[DFT-HSE06] BaZn2O3 (space group Immm), In replacing Zn, x_In = 10%: theoretical maximum bandgap in the neighbourhood of the Fermi energy = 2.666 eV, theoretical energy gap between occupied and unoccupied states = 0.000 eV
[r2SCAN+SOC] SrMg4AgZn2 (space group R-3m): enthalpy of formation = -0.08 eV/atom
[HSEsol] W3ReSe7Te (space group Pm), P replacing Se (site 1 of 7), x_P = 7.14%: N(E) within ~0.4 eV of E_F = 0.129 states/eV per atom
[DFT-r2SCAN] Mg4Cd8Zn4PTe15 (space group R3m): lattice parameter a = 8.963 Å, c-axis length = 44.72 Å
[PBE0] kesterite Cu2ZnGeS4 (space group I-4), Ni replacing Cu (site 2 of 2), x_Ni = 25%: total spin magnetic moment of the cell = 1 μB, largest local magnetic moment (spin contribution) = 0.930 μB
[DFT-PBEsol] Ag2In5Sn (space group Cm), (010) surface, 6.4 Å film (remark: doubtful): N(E) within ~0.2 eV of E_F = 0.347 states/eV per atom
[rev-vdW-DF2] Mg2ZrTiN4 (space group P2/m), Ta replacing Zr, sublattice concentration 1/4: theoretical maximum bandgap in the neighbourhood of the Fermi energy = 0.680 eV, theoretical energy gap between occupied and unoccupied states = 0.000 eV
[MACE-MPA-0 (machine-learned potential)] BaIn2Te4 (space group I422), neutral Te vacancy, 28-atom supercell, elemental reference states: defect formation enthalpy ΔH_f = 1.72 eV
[DFT-PBEsol] Sr2MnSi2O7 (space group P-421m), neutral Cu at an interstitial site, 48-atom supercell, elemental reference states: defect formation enthalpy ΔH_f = 2.80 eV
[DFT-PBEsol] Ca3Mg2Ga (space group C2/m), Al replacing Ga, sublattice concentration 1/6: ΔE_sub = 0.50 eV
[DFT-r2SCAN] SiGe (space group P21/m), (010)-oriented surface, H-passivated thin film, t = 7.8 Å: theoretical band-gap energy = 1.44 eV [experimental value: Si0.5Ge0.5 (alloy, amorphous): optical gap 1.43 eV (film, hydrogenated a-Si,Ge:H, about 50 at.% Ge, magnetron sputtered, Tauc plot)]
[SCAN] In3Ga3PAs5 (space group P1) (remark: doubtful: it includes the strain energy of another functional's geometry): ΔE_mix vs. Cm Ga6PAs5 and Cm In6PAs5 = 19.95 meV atom⁻¹
[DFT-PBEsol] HfTi2O, (100)-oriented film, ca. 9 Å thick, in the ordered crystal's own setting, outermost Ti sites occupied by Mo: electron work function = 4.05 eV
[DFT-HSE06] ScIrAl2 (space group Cmcm), (001)-oriented surface, 10.5-Å-thick slab (remark: doubtful: it includes the strain energy of another functional's geometry): specific surface energy = 1.70 J/m²
[DFT-r2SCAN] Zr6AgIn (space group Pm-3), Mg substituting for In, 1 in 4: N(E) within ~0.4 eV of E_F = 0.973 states/eV per atom
[DFT-HSE06] MgCdO2 (space group I-42d), neutral Mg vacancy, 32-atom simulation cell: theoretical maximum bandgap in the neighbourhood of the Fermi energy = 1.107 eV, theoretical energy gap between occupied and unoccupied states = 1.107 eV, total spin magnetic moment of the cell = 2 μB, largest local magnetic moment (spin contribution) = 0.482 μB